Simulation summary

Within DFT (r2SCAN), SrHOI (P63mc, No. 186) is found to have an ε(0) of 7.
Within DFT (PBEsol), NaCuSe (Cmcm, No. 63) (at a pressure of 6 GPa) is found to have an ε(0) of 11.
Al5As2P3 (R3m, No. 160) ((0001) in-plane biaxial strain of +0.75%) was studied in DFT (PBEsol), where its ε(0) equals 11.
AgF2H (P63/mmc) was studied in DFT (r2SCAN), where its ε(0) equals 11.
Within DFT (PBEsol), thortveitite-type Sc2Si2O7 ((100) in-plane biaxial strain of +3%) is found to have an ε(0) of 11.
ScTaN2O (Pmc21, No. 26) (lattice parameters set to YTaN2O values) was studied in DFT (PBEsol), where its ε(0) equals 38.
Within DFT (r2SCAN), Mo3WO12 (P1, No. 1) ((001) in-plane biaxial strain of -3%) is found to have an ε(0) of 33.
Within DFT (PBEsol), zinc blende AlP (F-43m, No. 216) ((111) in-plane biaxial strain of +1.5%) is found to have an ε(0) of 11. In the lab, unstrained AlP (zincblende, F-43m) shows a static permittivity of 9.8 (298 K).
Within DFT (PBEsol), Al4NPAs2 (I-4, No. 82) (remark: doubtful) is found to have an ε(0) of 13.
InGa2AlAs4 (R3m) (on the lattice of InGa2AlP4) was studied in DFT (r2SCAN) (remark: doubtful), where its ε(0) equals 12.
Within DFT (PBEsol), Ca2Zn3CdSe2Te4 (C2, No. 5) (remark: doubtful) is found to have an ε(0) of 10.
AlInGa2P3As (Cm, No. 8) was studied in DFT (PBEsol) (remark: doubtful), where its ε(0) equals 13.
Mg3Ga2O6 (R3m, No. 160) (-2.4% biaxial strain parallel to (0001), zero out-of-plane strain) was studied in DFT (PBEsol), where its ε(0) equals 10.
Sc3InO6 (P-3m1, No. 164) was studied in DFT (PBEsol), where its ε(0) equals 25.
InSbO3 (R3m) (at 3 GPa) was studied in DFT (PBEsol), where its ε(0) equals 10.
Within DFT (PBEsol), Bi2O2S (Pnnm, No. 58) (remark: doubtful) is found to have an ε(0) of 211.